Calculated properties

* a-Ga-Zn-O (cation ratio Ga:Zn = 2:1), O atom (bonded to 3 Ga at 1.83 to 1.87 Å), defect-free, quenched sample 5: r2SCAN with semicore states (remark: such values missed their lab check; a learned potential made the glass) quadrupole coupling C_Q of ¹⁷O 4.42 MHz
* SrF₂(s) (space group Fm-3m), etch reaction SrF2(s) + PMe3(g) → SrF2(PMe3)(g): ωB97M-V//r2SCAN+rVV10 (remark: only r2SCAN+rVV10 has a lab check's verdict) overall reaction energy per atom removed 3.89 eV
* orthorhombic NiSi (nickel monosilicide) (space group Pnma, no. 62), Cd incorporated on the Ni sublattice (CdNi): optB86b-vdW on r2SCAN geometries (remark: not checked against measurements) solution energy (against bulk Cd and bulk Ni) 3.44 eV
* the reaction SiH3N(CH3)2* → N(CH3)2* + SiH3* on Si-terminated TaSi2(10-12) precovered with 7.9 Cl per nm², 1.53 nm² cell: RPBE//rev-vdW-DF2 (remark: the surface itself rearranges; the layer rearranges into a higher form than its reference, and a lower one may exist; an adsorbed state may be short-lived; it may split as it lands; the layer has a lower arrangement that the search missed; may include a further rebuilding of the surface; the reactant is unbound in this method, so this means little) activation barrier from the adsorbed reactant 0.67 eV
* amorphous indium gallium zinc oxide with an atomic ratio of In:Ga:Zn = 4:1:1, nearest metal to an H on metal at an O vacancy holding one H (charge -1; with two electrons trapped on metals): LAK ΔSCF on r2SCAN geometries (remark: not checked against measurements; a learned potential made the glass; without the cell's charged background, about 0.2 eV higher per unit of positive charge; most sites may ionize in a larger cell; some sites aren't minima in HSE06; some sites include a lasting rearrangement of the glass; most sites are probably less stable than at charge +1) core-level In 3d binding-energy shift (relative to its element's mean in the defect-free film, mean over 13 sites where that is In) -0.03 eV, core-level In 3d binding-energy shift (relative to its element's mean in the defect-free film, lowest of 13 sites where that is In) -0.28 eV, core-level In 3d binding-energy shift (relative to its element's mean in the defect-free film, highest of 13 sites where that is In) 0.23 eV, core-level In 3d binding-energy shift (relative to its element's mean in the defect-free film, mean over the 4 sites where it's bonded to 4 O and 1 H) 0.01 eV, core-level In 3d binding-energy shift (relative to its element's mean in the defect-free film, mean over the 8 sites where it's bonded to 5 O and 1 H) -0.09 eV
* Cl-terminated Si(100)-(2×1) (one Cl per dimer atom), C atom (bonded to 2 H and 2 C; one of 2 alike) of intact adsorbed BuNH2, coverage 0.85 per nm²: PBEsol ΔSCF on r2SCAN+rVV10 geometries (remark: not checked against measurements) core-level C 1s binding-energy shift (relative to C bonded to 2 H and 2 C in gaseous BuNH2, a mean over 2 such atoms) 0.26 eV
* step cyclo[C(CH₃)(SiH₂)CHCHCHCH]* → (C5H4CH3)* + SiH₂* on Si-terminated ZrSi₂(021) (axes c < a < b): RPBE//rev-vdW-DF2 activation barrier from the adsorbed reactant 0.65 eV
* gas-phase reaction TaClI₄ + HCl → TaCl₂I₃ + HI: CCSD(T)//ωB97X-D3(BJ) (remark: the same calculation in ωB97M-V missed its lab check on transition metals' reaction enthalpies) reaction enthalpy at 298 K -11.0 kJ/mol
* a-In-Ga-O (cation ratio In:Ga = 1:2), O atom (bonded to 3 Ga at 1.89 to 1.94 Å), defect-free, quenched sample 5: r2SCAN with semicore states (remark: such values missed their lab check; a learned potential made the glass) quadrupole coupling C_Q of ¹⁷O 3.30 MHz
* tetragonal Ti₂N (dititanium nitride) (space group P4₂/mnm, no. 136), He at an interstitial site (Heᵢ), most stable site without zero-point energy, He next to 4 Ti and 1 N: r2SCAN shortest He-Ti distance 1.82 Å, shortest He-N distance 2.21 Å, distance of He from the nearest ideal Ti site 1.60 Å
* Ru-site Au in amorphous Ru₅₀Zr₅₀, mean over sites: r2SCAN (remark: this method missed its lab check; a learned potential made the glass; sites were chosen for an easy hop of the host's atom) activation energy of the vacancy hop relative to Ru's own (barrier difference less binding) -0.24 eV
* a-In-Ga-O (cation ratio In:Ga = 1:5), Ga atom (bonded to 5 O; 3.63 Å from the defect) at an O vacancy holding two H (charge 0; as two H on metals; the missing O was bonded to 3 Ga; nearest metals Ga at 1.9 Å, Ga at 2.0 Å, Ga at 2.1 Å, Ga at 3.7 Å and Ga at 3.9 Å): r2SCAN (remark: not checked against measurements; a learned potential made the glass; with the core hole its sign may differ) initial-state Ga 1s binding-energy shift (relative to its element's mean in the defect-free film) 0.25 eV, initial-state Ga 1s binding-energy shift (relative to the same atom without the defect) -0.03 eV
* Ru (space group P63/mmc), Al-N pair (Al on Ru's site and interstitial N), 96-site supercell, 3.36 Å apart, sharing 3 host neighbours, N beside 6 Ru: r2SCAN shortest N-Ru distance 1.99 Å
* clean NiAl(110), ordered monolayer of the thiol C11H24OS (R-SH → RS* + ½ H2, R = 11-hydroxyundecyl): BEEF-vdW on rev-vdW-DF2 geometries (remark: this kind of calculation missed its lab check) packing density with the lowest energy per molecule (out of 3.46 and 4.33) 3.46 molecules/nm²
* interstitial Sb in amorphous Ni₅₀Ta₅₀, relaxed from the largest voids, mean over sites: RPBE on r2SCAN geometries (remark: not checked against measurements; a learned potential made the glass; other atoms move most in some hops) solution energy at the easiest hop's saddle (against bulk Sb) 2.44 eV
* α-alumina, Si–C defect pair (SiAl–CAl), charge +1, spin 1/2, about C3 symmetry, nucleus: Al with 6 O at 1.88 to 1.96 Å, 2.76 Å from the atom with the most spin: r2SCAN on HSE06 geometries quadrupole coupling eQVzz/h of ²⁷Al 1.71 MHz, net spin on the atom (in its Voronoi cell) 0.009 electrons
* adsorbed SiCl₄ on the silicon-terminated (111) surface of CoSi₂ already bearing 1.8 PF₃ per square nanometer, 1.12 nm² cell: r2SCAN+rVV10//rev-vdW-DF2 (remark: the same calculation in rev-vdW-DF2 missed its lab check on clean surfaces) adsorption energy (negative if bound) -0.51 eV, change in adsorption energy from the clean surface (positive if weaker) -0.09 eV
* amorphous indium gallium zinc oxide with an atomic ratio of In:Ga:Zn = 3:2:1, O atom (bonded to 1 In, 1 Ga and 1 Zn; 2.57 Å from the defect) at interstitial H (charge -1; as a hydroxyl; nearest metals Ga at 2.4 Å, In at 2.5 Å, In at 2.8 Å, In at 3.0 Å and In at 3.6 Å): r2SCAN (remark: not checked against measurements; a learned potential made the glass; it may ionize in a larger cell; metals trap two of the electrons, and in HSE06 such forms are almost never as stable as charge +1; without the cell's charged background, about 0.2 eV higher per unit of positive charge; with the core hole its sign may differ) initial-state O 1s binding-energy shift (relative to its element's mean in the defect-free film) -0.28 eV, initial-state O 1s binding-energy shift (relative to the same atom without the defect) -0.28 eV
* Mo(HI)NI adsorbate on the mixed molybdenum/nitrogen termination of beta-Mo₂N(001): rev-vdW-DF2 (remark: some starts fell apart, so it may be short-lived) net Bader charge on the adsorbate -0.80 e, work function change on adsorption (one adsorbate per 1.08 nm²) -0.17 eV, highest harmonic wavenumber of the adsorbate 1926 cm-1
* cubic Ni (nickel) (space group Fm-3m, no. 225), freestanding 0.73-nm-thick (110)-oriented thin film, 6 atomic layers, 300 K, current along [001]: r2SCAN on rescaled PBEsol geometries (remark: not checked against measurements) ballistic conductance per width (Fermi level shifted by -0.2 eV) 11.4 G₀/nm, ballistic conductance per width (Fermi level shifted by -0.1 eV) 13.2 G₀/nm, ballistic conductance per width (Fermi level shifted by +0.1 eV) 12.5 G₀/nm, ballistic conductance per width (Fermi level shifted by +0.2 eV) 12.3 G₀/nm
* reaction of H₂O₂ with YF₂(H₂O)–OY(OH)₂(H₂O) (model compound for Y₂O₃) in water that cleaves the Y–O linkage but not the reagent's O–O bond, 3 further explicit waters, etchant at 1 mol/L, a path on which the metal first binds the new group: ωB97M-V/SMD//B3LYP-D4 (remark: this method missed its lab check; in ωB97M-V/SMD it lies below a neighboring minimum, so is no barrier from that side; includes the metal's uptake of water; the metal may hold too few waters; forms with a further bridge, which can be much lower, were left out) Gibbs energy of the second transition state relative to the separated reactants (H transfer, 25 °C) -86.0 kJ/mol, Gibbs energy of the third transition state relative to the separated reactants (H transfer, 25 °C) -99.3 kJ/mol
* O interstitial near the SiO₂/Si(001) interface (model 2), 5.7 Å into the amorphous SiO2 from interface 2, bonded to 1 O + 1 Si at charge 0, bonded to 2 Si at charge -2: TASK (remark: one site in one model; the same calculation in HSE06 missed its lab check) transition level above valence band of Si (0/-2) 0.07 eV
* Ga-site vacancy with H added, near the interface of SiO₂ on the polar faces of GaN, 3.3 Å into the GaN from interface 1, the Ga face, (0001), of GaN against SiO2: HSE06 (remark: one site in one model; a broken-symmetry spin state) net spin moment (charge state +1) 1 μB, length of the H atom's shortest bond, to N (charge state +1) 1.018 Å, intrinsic atomic orbital (IAO) charge of the H atom (charge state +1) 0.29 e, largest Hirshfeld spin of one atom, on N (charge state +1) 0.79 μB
* a-In-Zn-O (cation ratio In:Zn = 1:2), In atom (bonded to 6 O at 2.06 to 2.42 Å), defect-free, quenched sample 7: LAK on r2SCAN geometries (remark: such values missed their lab check, which had only other elements; a learned potential made the glass) quadrupole coupling C_Q of ¹¹⁵In -210 MHz